We ran r2SCAN+rVV10 on YB4(100) (P4/mbm)/Pb3O4(110) (Pbam) and found that its shortest distance across is 2.15 Å and its interface dipole is -0.0150 eV.